First-principles data

Na4MgTe2Cl2 (100) surface in No. 139, 5.9 Å slab by PBE → electron affinity χ 2.71 eV
zinc blende gallium(III) phosphide (110) surface in No. 216, 11.7 Å slab by PBEsol (remark: doubtful: it includes the strain energy of another functional's geometry) → γ_surf 0.91 J/m2 [experimental value: surface energy = 1.5 J/m² (single crystal, (110) face, indentation bend fracture)]
Os in P63/mmc, (10-10) surface, 7.1 Å film by rev-vdW-DF2 → density of states N(E) averaged over approximately E_F ± 0.2 eV 1.181 states/eV per atom
BaSe2 in C2/c by WC → calculated electronic band gap 0.37 eV
delta′-niobium mononitride (10-10) surface in No. 194, 10.2 Å slab by PBEsol → mean nearest-neighbour distance 2.150 Å, distance between the top and bottom atomic planes of the slab 9.010 Å, min. internuclear distance 2.115 Å
zinc tin nitride (ZnSnN2) in No. 160, neutral interstitial hydrogen atom (H_{i}), simulation box of 28 atoms by r2SCAN → largest displacement magnitude among host-lattice atoms 0.645 Å
GaAlP2 in P3m1, (11-20) surface, 5.8 Å film by HSE06@PBE → VBM depth below vacuum 6.18 eV
tetragonal zirconium oxide (100) surface, 3.6 Å slab by PBE0@PBE → VBM depth below vacuum 7.80 eV